Within RPBE-D3//r2SCAN+rVV10, 1,3-dimethylimidazol-2-ylidene adsorbed on Si0.5Ge0.5(100)-(2×1), with one H on each dimer atom (coverage 0.82 per nm², reacted: C5H9N2 (with H from the surface, unbound)) (remark: not checked against measurements; one random arrangement of the alloy; other products may be lower) is found to have a reactive adsorption energy relative to the gas-phase molecule (negative = exothermic) of -1.15 eV.

Within optB88-vdW//rev-vdW-DF2, the reaction iPr-dad* → CH3CH(CH3)NCHCNCH(CH3)CH3* + H* on Si-terminated NiSi2(111) (iPr-dad: 1,4-diisopropyl-1,4-diazabutadiene) (remark: not checked against measurements) is found to have a surface reaction energy ΔE, each adsorbate in its own cell of 0.55 eV.

Within B2GP-PLYP-D3(BJ)//ωB97X-D3(BJ), the gas-phase dissociative electron attachment e⁻ + Lu(OH)2 → Lu(OH) + OH⁻ (remark: not checked against measurements) is found to have a thermodynamic energy threshold E$_{thr}$ at 0 K of 2.74 eV.

Within r2SCAN ΔSCF on r2SCAN+rVV10 geometries, an F atom (in C2F3O; bonded to C; one of 3 alike) of reacted CF3COOH (split into OH (on Co and Si) and C2F3O (on Co and Si)) on CoSi$_2$(111) without adsorbates, its outer trilayer consisting of one Co plane between two Si planes (θ = 0.91 nm⁻²) (remark: its lab check passed, but had no case like this; other products may be lower) is found to have an E$_B$(F 1s) (E$_F$ = 0, calibrated to one experimental line) of 687.14 eV.

gaseous OsO2F (name: fluorodioxoosmium) was studied in ωB97M-V//ωB97X-D3(BJ) (remark: not checked against measurements), where its adiabatic ionization energy equals 10.31 eV, its electron affinity (vertical) equals 2.38 eV, its EA (adiabatic) equals 2.64 eV and its VDE of the anion equals 2.97 eV.

Within scalar-relativistic PBE0, a two-atom system of uncharged Cr and Mn in free space (lowest state found, referenced to the free atoms) (remark: not checked against measurements) is found to have an energy relative to the separated atoms at R = 1.8 Å of 1.360 eV, an energy relative to the separated atoms at R = 2 Å of 0.399 eV and an energy relative to the separated atoms at R = 2.2 Å of -0.155 eV.

the aqueous cleavage of the Si-N bond of SiCl(OH)2-NHSiH3 (a cluster model of nitride with leftover Cl) by H3PO4 (3 added explicit waters, c(etchant) = 1 mol/L, along the associative path) was studied in LC-ωPBE-D3(BJ)/SMD//B3LYP-D4 (remark: this method missed its lab check), where its ΔG of the product complex vs. separated reactants (25 °C) equals -32.2 kJ mol⁻¹.

a two-atom system of uncharged Tc and Sb in free space (lowest electronic state found, unrestricted calculation) was studied in scalar-relativistic Hartree-Fock (remark: unlike r2SCAN's), where its net unpaired electron count at an internuclear distance of 2 Å equals 4.

the reaction Al(Me-amd)(C2H5)2* → Al(Me-amd)(C2H5)* + C2H5* on Al/Sc-terminated Al3Sc(111) (Me-amd: N,N'-dimethylacetamidinate) was studied in harmonic transition-state theory on optB88-vdW//rev-vdW-DF2 (remark: the same calculation in rev-vdW-DF2 missed its lab check on barriers), where its base-10 logarithm of the forward reaction rate constant in s⁻¹ at 200 °C equals 6.5, its base-10 logarithm of the forward reaction rate constant in s⁻¹ at 300 °C equals 7.6, its base-10 logarithm of the forward reaction rate constant in s⁻¹ at 400 °C equals 8.3, its lg(k$_{rev}$/s⁻¹) at 300 °C, site-normalised, unit coverages equals 4.6 and its log10 of the reaction probability per gas-surface collision at 300 °C equals -0.7.

Within ωB97M-V//ωB97X-D3(BJ), the gas-phase dissociation MnMe(CO)4 → Mn(CO)4 + CH3 (remark: not checked against measurements; a ground state's spin is unsure) is found to have a bond strength (BDE, 0 K) of 2.34 eV.

The reaction O-H* + HfCp2Me2 → O-Hf(C5H5)2Me* + CH4 (HfCp2Me2 = bis(cyclopentadienyl)dimethylhafnium) on methylated amorphous SiO$_2$ with 2.8 Si-CH$_3$/nm² and 1.4 OH/nm² (model of SiOCH) (simulation cell cross-section 1.45 nm²) was studied in optB88-vdW//r2SCAN+rVV10 (remark: r2SCAN+rVV10 missed its lab check on barriers; one patch of a glass that a learned potential made; the slab may have a lower form), where its activation barrier relative to the adsorbed state equals 0.41 eV and its E$_{TS}$ − E(separated reactants) equals -0.52 eV.

Within optB88-vdW on rev-vdW-DF2 geometries, an ordered monolayer of the sulfonic acid C18H38O3S (R-SO3H → RSO3* + H*, R = octadecyl, H* on a surface anion) on adsorbate-free monoclinic ZrO$_2$($\bar{1}$11) surface (remark: this kind of calculation missed its lab check) is found to have a surface coverage giving the lowest energy per molecule, out of 2.25 and 4.51 of 2.25 molecules/nm².

the gas-phase reaction ZrCl3(NEtMe) → ZrCl3 + NEtMe was studied in PBE0-D3(BJ) (remark: not checked against measurements), where its reaction enthalpy for bond cleavage at 298 K equals 367.1 kJ mol⁻¹ and its entropy of reaction at 298 K and 1 bar equals 181 J/(mol K).

Within ωB97M-V//ωB97X-D3(BJ), the gas-phase oxidative addition Ru(tmm)(CO)2 + SiH2Cl2 → Ru(SiH2Cl)(tmm)Cl(CO)2 (tmm: trimethylenemethane) (remark: this method missed its lab check on transition metals' reaction enthalpies) is found to have a Δ$_r$H(298 K) of -34.0 kJ mol⁻¹, a Gibbs free energy of reaction at 100 °C and 1 bar of 35.3 kJ mol⁻¹, a Gibbs free energy of reaction at 200 °C and 1 bar of 54.4 kJ mol⁻¹, a Gibbs free energy of reaction at 300 °C and 1 bar of 73.3 kJ mol⁻¹ and a Gibbs free energy of reaction at 400 °C and 1 bar of 92.2 kJ mol⁻¹.

Within r2SCAN+rVV10, one N2 molecule in P-doped silica glass (PSG, atomic P/Si = 1/8, Si$_{32}$P$_4$O$_{74}$ supercell) (single-cell bottleneck in a ring containing 9 silicon and 9 oxygen atoms, center-to-nearest-atom distance 1.45 Å in the pristine glass, closest approach 2.60 Å between N and O, evaluated at the transition state) (remark: the glass is a bond-switching model) is found to have a total Bader charge of the molecule of -0.03 e, a guest molecule bond length of 1.111 Å, a greatest distance moved by any atom of the glass of 1.77 Å and a glass deformation energy E$_{def}$ of 0.62 eV.

the gas-phase dissociative electron attachment e⁻ + Si(vinyl)F → SiF⁻ + C2H3 was studied in PBE0-D3(BJ)//ωB97X-D3(BJ) (remark: not checked against measurements), where its thermodynamic energy threshold E$_{thr}$ at 0 K equals 2.62 eV.

Within rev-vdW-DF2, atomic carbon adsorbed as a layer on Rh(111) (cell cross-section 1.01 nm^2) is found to have a work function at an adsorbate density of 7.9 nm⁻² of 6.06 eV, an average QTAIM (Bader) charge per adsorbate at 7.9 nm⁻² of -0.32 e, a work function at an adsorbate density of 8.9 nm⁻² of 6.06 eV, an average QTAIM (Bader) charge per adsorbate at 8.9 nm⁻² of -0.30 e, a work function at an adsorbate density of 9.9 nm⁻² of 6.08 eV and an average QTAIM (Bader) charge per adsorbate at 9.9 nm⁻² of -0.29 e.

the gas-phase reaction CH3CH2NHCH3 → CH3NHCH2 + CH3 was studied in a collision-limit estimate on ωB97M(2)//PBE0-D3(BJ) with Lindemann falloff (remark: not checked against measurements), where its log10 of the upper-bound rate coefficient in s⁻¹ (300 °C, 100 Pa N$_2$ buffer gas) equals -12.6.

Within HSE06 hybrid DFT, an N vacancy with added 2 F near the interface of Al2O3 on GaN(0001) (1.5 Å deep in GaN, interface 1, Ga-face (0001) GaN/Al$_2$O$_3$) (remark: one site in one model; shallow levels aren't counted) is found to have a q (E$_{VBM}$ ≤ E$_F$ ≤ E$_{CBM}$, GaN) of 1 e.

Within RPBE, the extrinsic stacking fault on (1 1 1) with displacement vector 1/6[1 1 -2] on each of two planes in fcc Cu (remark: not checked against measurements) is found to have a stacking fault energy of 0.042 J/m².

the first intermediate of Ge–O bond scission in Ge(OH)$_2$F-OGe(OH)$_3$ (GeO$_2$ cluster model) by HF in water (3 further explicit waters, etchant at 1 mol/L, associative path; at this point: adduct) was studied in ωB97M-V/SMD//B3LYP-D4, where its WBI of the Ge–O bond to the leaving group equals 0.69, its q$_{IAO}$(central Ge) equals 1.80 e and its partial charge on the leaving oxygen from intrinsic atomic orbital analysis equals -0.94 e.

Within ωB97M-V//r2SCAN+rVV10, the reaction aniline → NHPh* + H* (by N-H scission) on amorphous HfO$_2$ with 6.7 × 10¹⁴ F atoms/cm² (simulation cell cross-section 1.19 nm²) (remark: r2SCAN+rVV10 missed its lab check on barriers; includes a rearrangement of the surface; one patch of a glass that a learned potential made; the slab has a lower form) is found to have an activation barrier relative to the adsorbed state of 1.36 eV.

Within scalar-relativistic r2SCAN, a two-atom system of uncharged Mn and Pt in free space (lowest state found, referenced to the free atoms) (remark: not checked against measurements; lacks spin-orbit coupling, which matters here) is found to have an energy relative to the separated atoms at R = 1 Å of 145.1 eV, an energy relative to the separated atoms at R = 1.1 Å of 88.09 eV, an energy relative to the separated atoms at R = 1.2 Å of 53.65 eV, an energy relative to the separated atoms at R = 1.3 Å of 32.52 eV, an energy relative to the separated atoms at R = 1.4 Å of 19.44 eV and an energy relative to the separated atoms at R = 1.5 Å of 10.53 eV.

Within DFT (PBEsol), gadolinium-doped ZrO$_2$ in the polar Pca2_1 phase, Gd on 6.25% of cation sites with compensating V_O on 1.56% of O sites (biaxially strained (-2%) (001) film, one Zr$_{30}$Gd$_2$O$_{63}$ special quasi-random supercell, monodomain state, direction 1 the long axis and direction 3 the polar axis, with P measured from fluorite) (remark: not checked against measurements; functionals disagree widely) is found to have a piezoelectric coefficient e$_{33}$ of 0.12 C/m².